[PBEsol] tetragonal tantalum titanium niobium silicide (TaTiNb4Si4) in P4/m: volume = 15.4 Å³/atom
[r2SCAN] monoclinic Sr2Pt2Si3Ge3 in C2: mean distance from Ge to its 4 nearest neighbours = 2.605 Å, mean distance from Si to its 4 nearest neighbours = 2.526 Å